rutile molybdenum dioxide | r²SCAN+U | Mo 4d projected DOS at the Fermi level (states/eV per Mo atom) 0.18 | O 2p projected DOS at the Fermi level (states/eV per O atom) 0.054
MoMnLaCaO$_{6}$ (Pc) | r²SCAN+U | m$_{e}$*[010] 6.4 mₑ | m$_{e}$* (15° from [001]) 9.7 mₑ | m$_{n}$* at 15° to the bc-plane normal 35 mₑ
CuPt$_{3}$Y$_{2}$Si$_{4}$ (P$\bar{4}$m2) | r²SCAN | average volume per atom 16.9 Å³ per atom
FeCl$_{6}$ (P$\bar{1}$) | HSE | max abs(m) in Fe atomic spheres 4.07 μB | max abs(m) in Cl atomic spheres 0.15 μB
C$_{5}$H$_{4}$O$_{2}$ (Pna2$_{1}$) | r²SCAN+rVV10 | electron DOS mass m$_{de}$ 3.8 mₑ | effective density of states at the conduction band edge at 300 K 1.9e+20 per cm³ | splitting between the lowest and second-lowest conduction bands 0.00 eV | valence-band hole effective mass 25 mₑ | hole DOS mass m$_{dh}$ 22 mₑ | hole effective density of states (Nv) at 300 K 2.6e+21 per cm³
Sr2MgAg3Ge4 (P-4m2) | r²SCAN | reflectance (λ = 450 nm) 37 % | reflectance (λ = 550 nm) 36 % | reflectance (λ = 633 nm) 53 % | reflectance (λ = 650 nm) 57 %
YNi4In6 (I-42m) | r²SCAN | unscreened plasma frequency 2.42 eV | √⟨v_F²⟩ 4.00 ×10⁵ m/s | product of electrical resistivity ρ and carrier mean free path λ 35.0 ×10⁻¹⁶ Ω m² | minimum plasma frequency 2.28 eV | maximum plasma frequency 2.49 eV | resistivity–mean free path product along the best axis 33.3 ×10⁻¹⁶ Ω m²
Rh$_{2}$Mg$_{2}$SrB (P4/mmm) | r²SCAN | visible light transmittance of a 10 nm film 41 % | width of the hyperbolic region 0.00 eV | average interband ε₂ between 800 and 2500 nm 17
InMg$_{4}$Y$_{5}$ (P4/mmm) | r²SCAN | 4d orbital population per Y atom (occupied states) 2.4 | centre of gravity of the occupied Y 4d states with respect to the Fermi energy -1.16 eV | 5s orbital population per In atom (occupied states) 1.2 | centre of gravity of the occupied In 5s states with respect to the Fermi energy -5.69 eV | 5p orbital population per In atom (occupied states) 2.5 | centre of gravity of the occupied In 5p states with respect to the Fermi energy -1.88 eV
TlCo2SbCl8 (C2/m) | r²SCAN+U+rVV10 | separation of the two highest valence bands in the VBM spin channel 0.16 eV
AuCsSiS$_{3}$ (C2/m) | r²SCAN+rVV10 | m$_{e}$*[010] 0.23 mₑ | electron mass parallel to the c-axis 0.58 mₑ | electron effective mass perpendicular to the bc plane 3.4 mₑ
OsCs$_{5}$O$_{6}$ (C2/m) | r²SCAN | electron DOS mass m$_{de}$ 3.9 mₑ | effective density of states at the conduction band edge at 300 K 1.9e+20 per cm³ | splitting between the lowest CB and the next like-spin CB 0.01 eV | valence-band hole effective mass 18 mₑ | hole DOS mass m$_{dh}$ 12 mₑ | hole effective density of states (Nv) at 300 K 1e+21 per cm³